Simulation summary

compound & case & functional & remark & peak energy of the proposed pathway relative to the adsorbed products at infinite separation [eV] & apparent barrier along the proposed path, referenced to the gas-phase reactant [eV] \\
\hline
Si$_3$H$_8$(ads) → SiH$_3$SiH$_2$SiH$_2$(ads) + H(ads) on iPr-dad-precovered (0.6 nm⁻²) Ni/Si-terminated NiSi(111) & 1.54 nm² cell, iPr-dad: 1,4-diisopropyl-1,4-diazabutadiene & RPBE//rev-vdW-DF2 & getting through the layer probably has a higher barrier; no saddle, as the path falls straight to the products & 1.17 & 0.50 \\